Formula  Symmetry  Functional  net spin moment [Bohr magnetons per atom]
VScAsSe₂  R3̄m  r2SCAN+rVV10  0.0
PtCo₇  Fm3̄m  DFT (r2SCAN)  1.7
MgGe2Bi2  C2/m  r2SCAN+rVV10  0.0
VSr₂O₄F  C2/m  DFT (r2SCAN)  0.0